Calculated properties

hexagonal WNbSe2Te2 (P-6m2)
functional: PBE+D3(BJ)
calculated bandgap: 0.00 eV